DFT results

Ca2ThTeS3 (Amm2, No. 38); r2SCAN; formation energy -2.17 eV/atom
copper aluminum diselenide (P42/m, No. 84); r²SCAN+D4; formation energy -0.60 eV/atom
Zn2LaInSi (I4mm); r2SCAN; formation energy -0.43 eV/atom
Cd5SSe3Te (R3m); HSE06 (remark: doubtful: it includes the strain energy of another functional's geometry); formation energy -0.56 eV/atom
Zr3MoPt2 (P4/mmm, No. 123); HSE06 (remark: doubtful: it includes the strain energy of another functional's geometry); formation energy -0.77 eV/atom
Li2Tl2STe2Se (C2); HSE06; formation energy -0.63 eV/atom
WZrSiGe (Pmm2, No. 25); r2SCAN; formation energy -0.13 eV/atom
LaAu2Si2 (I4/mmm, No. 139); r2SCAN; formation energy -0.70 eV/atom
erbium oxyfluoride (P4/nmm, No. 129); SevenNet-0 (machine-learned potential); formation energy -3.77 eV/atom
CdZn4Te5 (P3m1, No. 156); LDA (remark: doubtful: it includes the strain energy of another functional's geometry); formation energy -0.38 eV/atom
InAl3P2Sb2 (Cmm2); r2SCAN; formation energy -0.38 eV/atom
strontium arsenide (P-3m1, No. 164); LDA; formation energy -1.15 eV/atom [measured: Sr3As2 (phase not stated): formation enthalpy -147.3 kcal/mol (298 K)]